MgHg3Te4 (space group I-42m)
functional: WC
calculated gap between filled and empty levels: 0.000 eV